- Cu2MgSnSe4 (space group I-42m): HSE computed bandgap 0.96 eV